We ran ωB97M(2)//PBE0-D3(BJ) on the gas-phase reaction Hf(CH2SiMe3)Cl3 → HfCl3 + CH2SiMe3 (remark: not checked against measurements) and found that its bond dissociation enthalpy at 298 K is 343.5 kJ mol⁻¹.

When the reaction H* + H* → H2(g) (recombinative desorption) at the two atoms of one dimer (Si-H and Si-H) on otherwise clean Si(001)-2×1 with one Ge atom occupying the closest equivalent top site that is not bonded to the site (cell cross-section 2.36 nm² parallel to the surface) is calculated with rev-vdW-DF2//r2SCAN+rVV10 (remark: not checked against measurements), the ΔE to the non-interacting products (reaction energy) is 1.79 eV, the energy change of reaction up to the adsorbed products is 1.73 eV and the E_des (product) is 0.07 eV.

We ran ωB97M-V/SMD//B3LYP-D4 on the second intermediate in the aqueous cleavage of the Si-O bond of Si(NH2)3-OSiH3 (a cluster model of silicon oxynitride) by HF2⁻ (3 further explicit waters, etchant at 1 mol/L, associative path; at this point: adduct) and found that its bond order (Wiberg) of the Si–O linkage to the departing fragment is 0.52, its IAO charge on the central Si atom is 1.79 e, its IAO charge q(O) of the leaving atom is -1.05 e and its new-bond Si–F Wiberg index is 0.44.

When atomic Cl adsorbed on Al-terminated θ-CuAl2(001) precovered with 10.9 N per nm² (1.46 nm² cell) is calculated with r2SCAN+rVV10//rev-vdW-DF2 (remark: the same calculation in rev-vdW-DF2 missed its lab check on clean surfaces; the surface itself rearranges; may include a further rebuilding of the surface), the adsorbate binding energy (negative = attractive) is -3.91 eV and the change in adsorbate binding energy from the clean surface (positive = weakened, negative = strengthened) is 0.00 eV.